Computed values

Ni3Co3Fe (11-20) surface [R3m, #160], 4.9 Å thick by optPBE-vdW -> work function 4.6 eV
Pd2ZrSi2 (010) surface [Cmc21, #36], 5.6 Å thick by rev-vdW-DF2 -> work function 4.4 eV
Pt2RhRu3 (11-20) surface [P3m1, #156], 4.1 Å thick by HSE03 -> work function 4.8 eV
Sn3P4 (11-20) surface [R-3m, #166], 6.1 Å thick by r²SCAN -> work function 4.4 eV
FeTaTe2 [P3m1, #156], free-standing 2D crystal, 3 ML by r2SCAN+D3(BJ) (remark: doubtful) -> work function 4.4 eV
CoPd3 [R-3m], (11-20) surface, 6.7 Å film by r²SCAN -> work function 4.5 eV
IrNb8 (110) surface [I4/mmm, #139], 20.5 Å thick by HSE06 -> work function 4.6 eV
Mn2TaTi3 (110) surface [P4/mmm, #123], 8.4 Å thick by r2SCAN+rVV10 -> work function 4.6 eV
Ag8Y3, (001) thin film, roughly 11 Å in thickness, corresponding to a {210} face of the cubic parent by HSE06 -> work function 3.9 eV
NbTaCSe2 [P3m1, #156], free-standing 2D crystal, 1-layer by MS-B86bl (remark: doubtful: the differences between the cells may be largely numerical noise or rounding) -> work function 4.9 eV
CrRu2Zn [P4/mmm], (110) surface, 4.1 Å film by r²SCAN -> work function 4.7 eV
Ta3WMo8 [Immm], (001) surface, 14.3 Å film by PBEsol -> work function 4.1 eV
NiPdSb (110) surface [F-43m, #216], 8.3 Å thick by TM -> work function 4.8 eV
Ag5Zr3, (110) thin film, thickness ≈ 7 Å by HSE06 -> work function 4.1 eV
Ni7Co4Fe (001) surface [P-1, #2], 18.0 Å thick by r2SCAN+rVV10 -> work function 5.0 eV
Y3N2 [R-3m], (11-20) surface, 5.2 Å film by GAM -> work function 2.8 eV